Σ3 (112)[1-10] symmetric tilt grain boundary (coherent twin) in bcc Ta | r2SCAN | d_min(Ta-Ta) 2.81 Å